Calculated properties

With r²SCAN, we obtain for PtCu2Al (P4/mmm) an energy of formation of -0.51 eV/atom. With PET-OMat-S (machine-learned potential), we obtain for Ga6Co5Mn (Immm) a volume of 12.3 Å³/atom. With HSE06, we obtain for IrCaNaH6 (P42/mmc) a volume of 10.4 Å³/atom. With GGA-PBEsol, we obtain for Au8Mg (I4/mmm) an energy of formation of -0.19 eV/atom. Calculations on Ca3YPt4 (I4/mmm) (-0.75% uniaxial strain along [001]) with r²SCAN yield a volume of 20.8 Å³/atom. With HSE06, we obtain for Au3NiSn3 (R-3) a volume of 20.1 Å³/atom. With r2SCAN+D3(BJ), we obtain for CuAs2O6 (P-1) a net moment of 0.11 μB/atom. With HSE06+D3(BJ), we obtain for Pd2SiS6 (C2/m) an onset of strong absorption (10 per μm) of 1.702 eV, a reflectance at 589 nm of 43.83 %, a refractive index at 589 nm of 4.498, an extinction coefficient at 589 nm of 1.344, a refractive index at 193 nm of 1.864 and an extinction coefficient at 193 nm of 1.343.